Compound; Space group; Case; Functional; Remark; Result
a-GaZnO (Ga:Zn = 2:1); -; O atom (neighbours Ga at 1.82 Å (which has 4 O), Ga at 1.89 Å (5 O), Ga at 2.00 Å (5 O)), quenched structure 4, no defects, broadening of 1 eV, energy axis shifted so the ZnO peak matches experiment; LAK with a full core hole on r²SCAN geometries; "not checked against measurements; a learned potential made the glass"; "peak cross-section of the O K-edge absorption (1st of 3 peaks) 1.20 Mb; peak cross-section of the O K-edge absorption (2nd of 3 peaks) 0.68 Mb; peak cross-section of the O K-edge absorption (3rd of 3 peaks) 0.40 Mb"
a single Au adatom on monolayer WSe2 under 1.5% of biaxial tension; -; -; transition-state theory on r²SCAN+rVV10; "this method missed its lab check on barriers; the prefactor is assumed, and may be tenfold off; only a scale, as the barrier is under 3 kT"; "rate per path of hopping in the easiest direction (25 °C) 3.3e+12 s⁻¹; rate per path of hopping in the easiest direction (100 °C) 4.7e+12 s⁻¹; rate per path of hopping in the easiest direction (250 °C) 7.6e+12 s⁻¹; rate per path of hopping in the easiest direction (400 °C) 1.1e+13 s⁻¹"
a regular Hf-O bond near the interface of monoclinic HfO2(001) on amorphous SiO2; -; 0.1 Å into the monoclinic HfO2 from interface 2, total charge 0, reaction: among the atoms of Hf-O + H2, a step that breaks Si-O and H-H and forms Si-H, Si-O and O-H; HISS; "one path at one site in one model; not checked against measurements"; "energy of the initial state relative to the neutral site alone and H2 in the gas 0.03 eV; energy of the final state relative to the neutral site alone and H2 in the gas 1.36 eV"
fcc Cu Σ11 (332)[11̄0] symmetric tilt GB with P at the boundary; -; substitutional solute on the Cu site, 3.34 atoms nm⁻²; r²SCAN + Landauer transport; "this method missed its lab check on pure metals' clean boundaries; may not be converged"; "specific resistance added to the clean boundary's 0.192 fΩ m²; specific resistance 0.374 fΩ m²; mean electron reflection probability 29.6 %; Landauer conductance per area 0.7902 ×10¹⁵ S/m²"
an extra Co atom in amorphous Na2Si2O5; -; mean over cells' lowest sites; PBEsol on r²SCAN geometries; "not checked against measurements; a learned potential made the glass"; "transition level above valence band (+2/+1) 1.88 eV; transition level above valence band (+1/0) 2.58 eV; transition level above valence band (0/-1) 3.63 eV"
a-InZnO (In:Zn = 1:2); -; "Zn atom (bonded to 4 O; 3.57 Å from the defect) at an O vacancy with two H 4.3 Å away (charge 0; as two H on metals; the missing O was bonded to 4 In; the metals nearest to the vacant site are In at 2.2 Å, In at 2.7 Å, In at 2.7 Å, In at 2.9 Å and Zn at 3.0 Å)"; r²SCAN; "not checked against measurements; a learned potential made the glass; includes a lasting rearrangement of the glass; with the core hole its sign may differ"; "initial-state Zn 1s binding-energy shift (relative to its element's mean in the defect-free film) 0.19 eV; initial-state Zn 1s binding-energy shift (relative to the same atom without the defect) -0.08 eV"
hydroxylated (1̄11) facet of m-HfO₂ bearing 2.3 terminal and 2.3 bridging OH groups plus 2.3 adsorbed H₂O per nm²; -; "C atom (in C5H7O2; bonded to H and 2 C) of reacted acetylacetone (enol) (split into C5H7O2 (on Hf) and H (on O)), coverage 0.76 × 10¹⁴ cm⁻²"; r²SCAN ΔSCF on r²SCAN+rVV10 geometries; "its lab check passed, but had no case like this; other products may be lower"; core-level C 1s binding energy (from the vacuum level of the adsorbate-free surface, calibrated to one measured line) 289.01 eV
tetragonal strontium titanate; I4/mcm, no. 140; Co-for-Ti substitution (Co_Ti), charge -2, spin 3/2, about Ci symmetry, nucleus: Ti with 6 O at 1.82 to 2.05 Å, 3.85 Å from the atom with the most spin, mean of 2 alike; DD-PBE0 on HSE06 geometries; some of the distortion may be the host's own; net spin on the atom (in its Voronoi cell) 0.011 electrons